Within RPBE//rev-vdW-DF2, an adlayer of atomic Si on Si-terminated TiSi(210) (axes b < c < a) (0.97 nm² cell) (remark: not checked against measurements) is found to have a ΔEf per adsorbate at 1.0 nm^-2 vs. SiH4(g) and H2(g), mean of 0.26 eV, a ΔEf per adsorbate at 14.4 nm^-2 vs. SiH4(g) and H2(g), mean of -0.02 eV, a ΔEf per adsorbate at 15.4 nm^-2 vs. SiH4(g) and H2(g), mean of 0.03 eV and a ΔEf per adsorbate at 16.4 nm^-2 vs. SiH4(g) and H2(g), mean of 0.09 eV. Within RPBE//rev-vdW-DF2, adsorbed layer of C atoms on Ir(111) (1.03 nm² cell) (remark: a forced packing, past saturation; lies above a mixture of thinner and denser layers in rev-vdW-DF2) is found to have a ΔEf per adsorbate at 13.6 nm^-2 vs. CH4(g) and H2(g), mean of 3.27 eV. Within r2SCAN+rVV10//rev-vdW-DF2, CoSi2(111)-Si surface carrying an atomic I adlayer (1.12 nm² cell) (remark: not checked against measurements) is found to have an E_form per adsorbate (mean, 6.3 nm⁻², I2(g) reference) of -1.46 eV, an E_form per adsorbate (mean, 7.2 nm⁻², I2(g) reference) of -1.41 eV and an E_form per adsorbate (mean, 8.1 nm⁻², I2(g) reference) of -1.35 eV. Within RPBE//rev-vdW-DF2, an adlayer of CN on Ni(111) (0.85 nm² cell) (remark: not checked against measurements) is found to have an average formation energy per adsorbate at a coverage of 1.2 nm⁻², relative to gas-phase CH4, NH3 and H2 of 2.84 eV, an average formation energy per adsorbate at a coverage of 2.4 nm⁻², relative to gas-phase CH4, NH3 and H2 of 2.87 eV, an average formation energy per adsorbate at a coverage of 3.5 nm⁻², relative to gas-phase CH4, NH3 and H2 of 2.88 eV, an average formation energy per adsorbate at a coverage of 4.7 nm⁻², relative to gas-phase CH4, NH3 and H2 of 2.92 eV and an average formation energy per adsorbate at a coverage of 11.8 nm⁻², relative to gas-phase CH4, NH3 and H2 of 3.71 eV. a CH3CH(CH2)CH3 overlayer on the Al-terminated (110) face of γ-TiAl (1.37 nm² cell) was studied in r2SCAN+rVV10//rev-vdW-DF2 (remark: not checked against measurements; the surface itself rearranges; the slab's lower magnetic state isn't used), where its ΔEf per adsorbate at 1.5 nm^-2 vs. CH4(g) and H2(g), mean equals 2.59 eV, its ΔEf per adsorbate at 2.2 nm^-2 vs. CH4(g) and H2(g), mean equals 2.59 eV, its ΔEf per adsorbate at 2.9 nm^-2 vs. CH4(g) and H2(g), mean equals 2.60 eV, its ΔEf per adsorbate at 3.7 nm^-2 vs. CH4(g) and H2(g), mean equals 2.58 eV, its ΔEf per adsorbate at 4.4 nm^-2 vs. CH4(g) and H2(g), mean equals 2.62 eV and its ΔEf per adsorbate at 5.1 nm^-2 vs. CH4(g) and H2(g), mean equals 2.78 eV. Within rev-vdW-DF2, an adlayer of atomic Br on Mo/N-terminated β-Mo2N(001) (1.08 nm² cell) (remark: not checked against measurements; lies above a mixture of thinner and denser layers in rev-vdW-DF2) is found to have an E_form per adsorbate (mean, 10.2 nm⁻², Br2(g) reference) of -1.74 eV. an adlayer of atomic F on Al/Co-terminated CoAl(110) (0.91 nm² cell) was studied in r2SCAN+rVV10//rev-vdW-DF2 (remark: not checked against measurements; the surface itself rearranges; at best metastable in rev-vdW-DF2; the energy of spin polarization is rev-vdW-DF2's; the slab's lower magnetic state isn't used), where its E_form per adsorbate (mean, 15.4 nm⁻², F2(g) reference) equals -3.83 eV. Within RPBE//rev-vdW-DF2, an atomic oxygen adsorbate layer on the Sc/Si-terminated ScSi(010) slab (bulk cell with c < a < b) (1.16 nm² cell) (remark: not checked against measurements; the surface itself rearranges; at best metastable in rev-vdW-DF2; the program warned about an electronic state; may be far too high, as forms that rebuild the surface were set aside) is found to have an E_form per adsorbate (mean, 16.3 nm⁻², O2(g) reference) of -3.56 eV. adsorbed layer of I atoms on Al/Rh-terminated RhAl(110) (1.01 nm² cell) was studied in r2SCAN+rVV10//rev-vdW-DF2 (remark: not checked against measurements), where its E_form per adsorbate (mean, 6.9 nm⁻², I2(g) reference) equals -1.65 eV and its E_form per adsorbate (mean, 7.9 nm⁻², I2(g) reference) equals -1.46 eV. atomic Al overlayer on NiAl(110) with both Al and Ni exposed (0.94 nm² cell) was studied in rev-vdW-DF2 (remark: not checked against measurements; at best metastable in rev-vdW-DF2), where its E_form per adsorbate (mean, 14.9 nm⁻², μ_Al = bulk Al) equals -0.21 eV. an adlayer of acac on Al/Sc-terminated Al3Sc(111) (2.03 nm² cell, acac: acetylacetonate) was studied in r2SCAN+rVV10//rev-vdW-DF2 (remark: not checked against measurements; the surface itself rearranges; at best metastable in rev-vdW-DF2; may be far too high, as forms that rebuild the surface were set aside), where its average formation energy per adsorbate at a coverage of 4.4 nm⁻², relative to gas-phase CH4, H2O and H2 equals 4.85 eV. NH adsorbed on Al-terminated θ-CuAl2(001) (1.46 nm² cell) was studied in rev-vdW-DF2 (remark: not checked against measurements; the surface itself rearranges), where its ΔEf per adsorbate at 10.9 nm^-2 vs. NH3(g) and H2(g), mean equals -1.17 eV, its ΔEf per adsorbate at 11.6 nm^-2 vs. NH3(g) and H2(g), mean equals -1.09 eV and its ΔEf per adsorbate at 13.0 nm^-2 vs. NH3(g) and H2(g), mean equals -0.90 eV. Within rev-vdW-DF2, OH(ads) on tetragonal MoSi2(112), Si termination (1.24 nm² cell) (remark: not checked against measurements) is found to have a ΔEf per adsorbate at 0.8 nm^-2 vs. H2O(g) and H2(g), mean of -1.34 eV, a ΔEf per adsorbate at 3.2 nm^-2 vs. H2O(g) and H2(g), mean of -1.29 eV and a ΔEf per adsorbate at 4.8 nm^-2 vs. H2O(g) and H2(g), mean of -1.25 eV. an adlayer of atomic N on Co/Si-terminated CoSi(100) (1.17 nm² cell) was studied in RPBE//rev-vdW-DF2 (remark: not checked against measurements; the surface itself rearranges; at best metastable in rev-vdW-DF2; lies above a mixture of thinner and denser layers in rev-vdW-DF2; may be far too high, as forms that rebuild the surface were set aside), where its E_form per adsorbate (mean, 10.2 nm⁻², N2(g) reference) equals 0.61 eV and its E_form per adsorbate (mean, 11.9 nm⁻², N2(g) reference) equals 0.62 eV. Within r2SCAN+rVV10//rev-vdW-DF2, an adlayer of OH on Pt(111) (1.29 nm² cell) is found to have a ΔEf per adsorbate at 0.8 nm^-2 vs. H2O(g) and H2(g), mean of 0.51 eV, a ΔEf per adsorbate at 2.3 nm^-2 vs. H2O(g) and H2(g), mean of 0.37 eV, a ΔEf per adsorbate at 9.3 nm^-2 vs. H2O(g) and H2(g), mean of 0.35 eV, a ΔEf per adsorbate at 11.7 nm^-2 vs. H2O(g) and H2(g), mean of 0.38 eV, a ΔEf per adsorbate at 14.8 nm^-2 vs. H2O(g) and H2(g), mean of 0.41 eV and a ΔEf per adsorbate at 16.3 nm^-2 vs. H2O(g) and H2(g), mean of 0.58 eV. an adlayer of NiCp on Si-terminated NiSi2(111) (1.15 nm² cell) was studied in RPBE//rev-vdW-DF2 (remark: not checked against measurements), where its integral formation energy per adsorbate at 0.9 nm⁻², Ni(s)/CH4(g)/H2(g) references equals 5.94 eV, its integral formation energy per adsorbate at 1.7 nm⁻², Ni(s)/CH4(g)/H2(g) references equals 5.95 eV, its integral formation energy per adsorbate at 2.6 nm⁻², Ni(s)/CH4(g)/H2(g) references equals 5.97 eV, its integral formation energy per adsorbate at 3.5 nm⁻², Ni(s)/CH4(g)/H2(g) references equals 6.40 eV and its integral formation energy per adsorbate at 5.2 nm⁻², Ni(s)/CH4(g)/H2(g) references equals 7.44 eV. BH-covered W(110) (1.14 nm² cell) was studied in r2SCAN+rVV10//rev-vdW-DF2, where its ΔEf per adsorbate at 0.9 nm^-2 vs. BH3(g) and H2(g), mean equals -2.13 eV, its ΔEf per adsorbate at 5.3 nm^-2 vs. BH3(g) and H2(g), mean equals -2.33 eV, its ΔEf per adsorbate at 7.9 nm^-2 vs. BH3(g) and H2(g), mean equals -2.25 eV, its ΔEf per adsorbate at 14.1 nm^-2 vs. BH3(g) and H2(g), mean equals -2.14 eV, its ΔEf per adsorbate at 16.7 nm^-2 vs. BH3(g) and H2(g), mean equals -1.97 eV and its ΔEf per adsorbate at 19.3 nm^-2 vs. BH3(g) and H2(g), mean equals -1.83 eV. Within optB88-vdW//rev-vdW-DF2, an adlayer of Cp on Si-terminated NbSi2(10-12) (2.05 nm² cell) (remark: not checked against measurements; lies above a mixture of thinner and denser layers in rev-vdW-DF2) is found to have a ΔEf per adsorbate at 4.9 nm^-2 vs. CH4(g) and H2(g), mean of 5.83 eV. layer of F adatoms on the Si-terminated (112) surface of tetragonal WSi2 (1.24 nm² cell) was studied in r2SCAN+rVV10//rev-vdW-DF2 (remark: not checked against measurements; the surface itself rearranges; may be far too high, as forms that rebuild the surface were set aside), where its E_form per adsorbate (mean, 19.3 nm⁻², F2(g) reference) equals -4.01 eV and its E_form per adsorbate (mean, 23.3 nm⁻², F2(g) reference) equals -3.82 eV. Within RPBE//rev-vdW-DF2, an adlayer of atomic C on Si-terminated TaSi2(10-12) (1.53 nm² cell) (remark: not checked against measurements; the surface itself rearranges; lies above a mixture of thinner and denser layers in rev-vdW-DF2) is found to have a ΔEf per adsorbate at 7.9 nm^-2 vs. CH4(g) and H2(g), mean of 2.45 eV and a ΔEf per adsorbate at 9.8 nm^-2 vs. CH4(g) and H2(g), mean of 2.49 eV. Within rev-vdW-DF2, the Ru(10-15) surface with an ethylcyclopentadienyl adlayer (1.69 nm² cell) (remark: not checked against measurements) is found to have a ΔEf per adsorbate at 0.6 nm^-2 vs. CH4(g) and H2(g), mean of 4.36 eV, a ΔEf per adsorbate at 1.2 nm^-2 vs. CH4(g) and H2(g), mean of 4.37 eV, a ΔEf per adsorbate at 1.8 nm^-2 vs. CH4(g) and H2(g), mean of 4.42 eV, a ΔEf per adsorbate at 2.4 nm^-2 vs. CH4(g) and H2(g), mean of 4.44 eV, a ΔEf per adsorbate at 3.0 nm^-2 vs. CH4(g) and H2(g), mean of 4.95 eV and a ΔEf per adsorbate at 4.1 nm^-2 vs. CH4(g) and H2(g), mean of 5.66 eV. an adlayer of TaCp on N-terminated ε-TaN(10-11) (1.96 nm² cell) was studied in rev-vdW-DF2 (remark: not checked against measurements), where its integral formation energy per adsorbate at 0.5 nm⁻², Ta(s)/CH4(g)/H2(g) references equals 3.91 eV, its integral formation energy per adsorbate at 1.0 nm⁻², Ta(s)/CH4(g)/H2(g) references equals 3.88 eV, its integral formation energy per adsorbate at 1.5 nm⁻², Ta(s)/CH4(g)/H2(g) references equals 3.92 eV, its integral formation energy per adsorbate at 2.0 nm⁻², Ta(s)/CH4(g)/H2(g) references equals 3.88 eV, its integral formation energy per adsorbate at 2.6 nm⁻², Ta(s)/CH4(g)/H2(g) references equals 3.93 eV and its integral formation energy per adsorbate at 3.1 nm⁻², Ta(s)/CH4(g)/H2(g) references equals 3.94 eV. N(CH3)2 adsorbed on Ni-terminated δ-Ni2Si(100) (axes b < a < c) (1.05 nm² cell) was studied in rev-vdW-DF2 (remark: not checked against measurements; a forced packing, past saturation), where its average formation energy per adsorbate at a coverage of 6.7 nm⁻², relative to gas-phase CH4, NH3 and H2 equals 2.12 eV. Within rev-vdW-DF2, an adlayer of OH on Si-terminated PtSi(011) (axes b < a < c) (1.58 nm² cell) (remark: not checked against measurements; the surface itself rearranges; lies above a mixture of thinner and denser layers in rev-vdW-DF2) is found to have a ΔEf per adsorbate at 7.6 nm^-2 vs. H2O(g) and H2(g), mean of -1.14 eV and a ΔEf per adsorbate at 10.1 nm^-2 vs. H2O(g) and H2(g), mean of -0.97 eV.